| compound | space group | system | theory | remark | result | observed |
|---|---|---|---|---|---|---|
| RbCrI3 | Pnma | - | r2SCAN | - | largest atomic moment 3.83 μB; magnetisation 0.25 T; size of the spin polarisation at Fermi level 100 %; lead of parallel spins over the best other order 81 meV per magnetic atom | - |
| delta-manganese sesquioxide | - | - | r2SCAN+U | - | shear modulus 71 GPa; Young's modulus 190 GPa | - |
| Be1 Hf3 Os3 Si2 | P-62m | - | r2SCAN | - | density 14.56 g/cm³; energy above competing phases -40 meV/atom; cohesive energy 7.15 eV/atom; states at Fermi level 0.19 per eV per atom | - |
| As2 Li2 Np1 | I4/mmm | - | PBE | - | magnetic moment 0.00 μB per atom | - |
| Cr2 Li3 O5 | P1 | - | r2SCAN+U | - | calculated least direct gap 0.54 eV | - |
| manganese(III) oxyhydroxide | P21 | - | r2SCAN | - | formation energy -1.68 eV per atom | MnO(OH) (monoclinic, P21/c): formation enthalpy = -577 kJ/mol (298 K) |
| Au7 La2 Sb3 | R32 | - | r2SCAN | - | formation energy -0.56 eV per atom | - |
| F7 In1 Lu1 Rb1 | Cc | - | r2SCAN | - | magnetic moment 0.00 μB per atom | - |
| K3 Na1 O8 Ru2 | P-3m1 | - | r2SCAN | - | density 3.38 g/cm³; cohesive energy 4.24 eV/atom | - |
| I2 Li1 N1 Sr2 | P-3m1 | - | r2SCAN | - | density 4.65 g/cm³; energy above competing phases 24 meV/atom; cohesive energy 3.40 eV/atom | - |
| Al1 Be2 F8 Rb1 | P-3 | - | HSE06 | - | calculated least direct gap 9.68 eV | - |
| Rh3Si | Pnma | - | r2SCAN | - | calculated band gap 0.00 eV | - |
| Be2 Ca1 N2 | Fddd | - | PBE | - | bulk modulus 158 GPa | - |
| La2 O6 W1 | C2/c | - | PBE | - | calculated band gap 3.74 eV | - |
| tantalum borate | I41/amd | - | GW (G₀W₀@r2SCAN) | - | calculated band gap 5.62 eV | - |
| B3 Ca2 H13 | Pm | - | r2SCAN | - | volume 9.6 Å³ per atom | - |
| As1 Co1 O4 | P21/c | non-spin-polarized | r2SCAN+U | - | shear modulus 141 GPa; Young's modulus 355 GPa | - |
| Ag2 Ba1 Sn1 Te4 | I222 | - | r2SCAN | - | density 5.84 g/cm³; energy above competing phases 8 meV/atom; cohesive energy 3.16 eV/atom | - |
| Bi1 Cs2 F6 Li1 | Fm-3m | - | HSE06 | - | calculated band gap 6.25 eV | - |
| Sc2Ru3Os | P63/mmc | - | r2SCAN | - | bulk modulus 219 GPa | - |
| In1 Pt1 Yb1 | Pnma | - | PBE | - | density 11.94 g/cm³; energy above competing phases -50 meV/atom; cohesive energy 4.06 eV/atom; states at Fermi level 0.89 per eV per atom | - |
| K1 Na1 O3 Si1 | P31m | - | r2SCAN | - | formation energy -2.43 eV per atom | - |
| Be2AlF7 | I4/mmm | - | r2SCAN | - | density 1.90 g/cm³; cohesive energy 5.27 eV/atom | - |
| Cs2ThI6 | P-3m1 | - | PBE | - | density 4.44 g/cm³; energy above competing phases -54 meV/atom; cohesive energy 3.17 eV/atom | - |
| nickel chromate | Cmcm | - | PBE | - | magnetic moment 0.00 μB per atom | - |
| rhodochrosite (manganese(II) carbonate) | - | - | r2SCAN | - | largest atomic moment 4.26 μB; magnetisation 0.00 T; lead of parallel spins over the best other order -20.4 meV per magnetic atom | ordered moment = 5 μB (calcite, for Mn) |
| Fe2O3 | P-31c | - | r2SCAN+U | - | density 5.17 g/cm³; energy above competing phases 77 meV/atom | Fe2O3 (haematite (α), R-3c): density = 5.3 g/cm³ |
| Al11 Ho3 | Immm | - | PBE | 4f levels left out | calculated band gap 0.00 eV | - |
| MnNb2S4 | Cc | - | r2SCAN+rVV10 | - | calculated least direct gap 0.89 eV | - |
| Mo1 Na1 O4 Rb1 | P3 | - | r2SCANh | - | volume 17.2 Å³ per atom | - |
| Zr2Fe3Be | P63/mmc | double counting: fixed, kelvin: 600 | PBEsol+DMFT at 600 K with a fixed double counting | - | magnetic ions' share of the states at the poorer edge of the gap by DMFT, taken as 0 if there is no gap or a wide band sets it 0.0 % | - |
| Li3OsO4 | P2/c | - | r2SCAN | - | largest atomic moment 1.24 μB; magnetisation 0.00 T | - |